Calculated properties

Formula	Symmetry	Functional	Result
Au2 Sc1	I4/mmm	r²SCAN	superconducting Tc for a Coulomb pseudopotential of 0.10 0.00 K; superconducting Tc for a Coulomb pseudopotential of 0.16 0.00 K
Mn1 Nd4 O1 Se6	P63mc	r²SCAN	specific isochoric heat capacity cv at T = 298 K 0.254 kJ/(kg K)